Compound	Symmetry	Theory	Average lattice thermal conductivity at 300 K [W/mK]	Lattice thermal conductivity perpendicular to the c axis at 300 K [W/mK]	c-axis lattice thermal conductivity at 300 K [W/mK]	Tr(κ_L)/3 at 300 K with zero isotopic mass variance [W/mK]
ordered Al0.5In0.5N	R-3m, no. 166	PET-OMat-S+D3(BJ) (machine-learned potential)	8.391	8.999	7.177	8.398